Computed values

Formula  Symmetry  Functional  Im ε_inter at ħω = 0.5 eV  Im ε_inter at ħω = 0.75 eV  Im ε_inter at ħω = 1 eV  Im ε_inter at ħω = 1.25 eV  Im ε_inter at ħω = 1.5 eV  Im ε_inter at ħω = 2 eV
YbAgSn  P-6m2  r2SCAN meta-GGA  19  40  23  18  25  23